{"formula": "ZnCoO2", "sg": "R-3m", "xc": "GGA-PBEsol", "remark": "not the ground state", "density of states within about 0.4 eV of the Fermi level [states/eV per atom]": 0.603, "spin polarisation near the Fermi level [%]": -89.89, "largest spin moment on one atom [μB]": 2.546}
{"formula": "Si2CGe", "sg": "R3m", "case": "P substituting for C, 1 in 7", "xc": "GGA-PBEsol", "density of states within about 0.4 eV of the Fermi level [states/eV per atom]": 0.205}
{"formula": "bcc Fe", "sg": "Im-3m", "case": "ruthenium substitutional, 1/32 substitution", "xc": "optB88-vdW", "density of states within about 0.4 eV of the Fermi level [states/eV per atom]": 0.988, "spin polarisation near the Fermi level [%]": 28.82, "net spin moment of the cell [μB]": 66.06, "largest spin moment on one atom [μB]": 2.180}
{"formula": "CaZn2Sb2", "sg": "P-3m1", "xc": "GGA-PBE", "density of states within about 0.4 eV of the Fermi level [states/eV per atom]": 0.065}
{"formula": "Al12W", "sg": "Im-3", "case": "molybdenum incorporated on the tungsten sublattice, 1/4 substitution", "xc": "GGA-PBE", "density of states within about 0.4 eV of the Fermi level [states/eV per atom]": 0.334}
{"formula": "Co8Nb3Ta", "sg": "P-4m2", "case": "titanium incorporated on the niobium sublattice (next to 12 Co and 4 Nb), 1/6 substitution", "xc": "LDA", "density of states within about 0.4 eV of the Fermi level [states/eV per atom]": 1.425}
{"formula": "AgSb2AlTe5", "sg": "P3m1", "case": "germanium incorporated on the aluminum sublattice, 1/4 substitution", "xc": "r²SCAN+rVV10", "density of states within about 0.4 eV of the Fermi level [states/eV per atom]": 0.218}
{"formula": "tetragonal LaC2", "sg": "I4/mmm", "xc": "GGA-PBEsol", "density of states within about 0.4 eV of the Fermi level [states/eV per atom]": 0.326}
{"formula": "Al6Cu2Ru", "sg": "Cmmm", "xc": "LAK", "density of states within about 0.4 eV of the Fermi level [states/eV per atom]": 0.416}
{"formula": "Mo6SnS8", "sg": "R-3", "case": "Cl substituting for S (3-fold site), 1 in 16", "xc": "GFN1-xTB (tight binding)", "density of states within about 0.4 eV of the Fermi level [states/eV per atom]": 0.506}
{"formula": "Al3Sc", "sg": "P4/mmm", "case": "germanium incorporated on the aluminum sublattice (site 1 of 2), 16.7% Ge doping, -1.5% biaxial strain in the (001) plane", "xc": "LDA", "density of states within about 0.4 eV of the Fermi level [states/eV per atom]": 0.407}
{"formula": "Pt2Ge", "sg": "P31m", "case": "neutral Ge vacancy (site 1 of 2), 27-atom cell", "xc": "GGA-PBEsol", "density of states within about 0.4 eV of the Fermi level [states/eV per atom]": 0.398}